First-principles data

iron [Fm-3m], point defect Fe_i^×, periodic cell with 27 atoms
functional: PBEsol
remark: doubtful
largest host-atom relaxation distance: 0.924 Å

LSAO [I4mm], point defect Br_O (site 2 of 3), on 1 of 20 sublattice sites
functional: PBEsol
substitution energy: 5.10 eV

Ge1 Si3 Ti2 [C2], (100) surface plane, slab thickness = 4.2 Å
functional: PBE
electronic density of states near the Fermi level (within about 0.2 eV): 0.630 states/eV per atom

Al1 O3 Ti1 [R-3]
functional: PBE
theoretical E_g: 0.00 eV